formula & symmetry & case & functional & result \\
\hline
VSnS4 & Imma & (110) surface, 9.8 Å film & HSE06 & density of electronic states g(E) within roughly 0.2 eV on either side of the Fermi level 0.096 states/eV per atom; maximum local spin moment 1.458 Bohr magnetons \\
Li2UN2 & P-3m1 & (11-20) surface, 8.6 Å film & r2SCAN & density of electronic states g(E) within roughly 0.2 eV on either side of the Fermi level 0.236 states/eV per atom; spin polarization near EF 99.83 %; maximum local spin moment 2.159 Bohr magnetons \\
Pt3Ga (101) surface & I4/mcm, #140 & slab thickness = 6.7 Å & HSE06 & density of electronic states g(E) within roughly 0.2 eV on either side of the Fermi level 0.533 states/eV per atom \\
PtAg5 & - & (10-10) thin film, thickness ≈ 13 Å, indexed as {11-20} in the underlying hexagonal cell, Hg substituted for the outermost Ag & GAM & density of electronic states g(E) within roughly 0.2 eV on either side of the Fermi level 0.303 states/eV per atom \\